First-principles data

With detailed balance with unit sticking on r2SCAN+rVV10//rev-vdW-DF2, we obtain for CH3* on Si-terminated Mo5Si3(110) (remark: the same calculation in rev-vdW-DF2 missed its lab check on binding energies) a log10 of the desorption rate constant in s⁻¹ (200 °C) of -6.2, a log10 of the desorption rate constant in s⁻¹ (300 °C) of -2.2 and a log10 of the desorption rate constant in s⁻¹ (400 °C) of 0.6.
With LAK on r2SCAN geometries, we obtain for an O atom (bonded to 3 In and 1 Zn at 1.97 to 2.22 Å) in non-crystalline In–Ga–Zn oxide with [In]:[Ga]:[Zn] = 1:1:2 (pristine structure from quench run 4) (remark: such values missed their lab check; a learned potential made the glass) a quadrupole coupling C_Q of ¹⁷O of -2.81 MHz.
Calculations on the aqueous cleavage of the Ge-O bond of Ge(OGeH3)(OH)2-OGeH3 (a cluster model of GeO2) by HF (3 further explicit waters, etchant at 1 mol/L, associative path) with ωB97M-V/SMD//B3LYP-D4 (remark: this method missed its lab check) yield a Gibbs energy barrier at 25 °C (largest rise from the reactants or any minimum reached first) of 42.2 kJ/mol, a log10 of the Eyring rate per bond in s⁻¹ (25 °C, 1 mol/L of etchant) of 5.4 and a log10 of the second-order Eyring rate constant per bond in L mol⁻¹ s⁻¹ (25 °C, dilute limit) of 5.4.
Calculations on Mn on the Si site in β-Si3N4 (orientation-averaged, defect charge -2, spin moment 5 μ_B, concentration 1·10²⁰ cm⁻³, neglecting scattering by free electrons and holes) with PBEsol (partly with r2SCAN force constants) + T-matrix and Boltzmann transport (remark: the same calculation in r2SCAN missed its lab check on dopants that give free carriers; the defect's scattering is probably a little low; leaves out scattering by the defect's spin or reorientation; may not be converged in the phonon mesh; this method makes the pure crystal's conductivity far too high) yield an added thermal resistivity at 300 K of 10 m K/kW.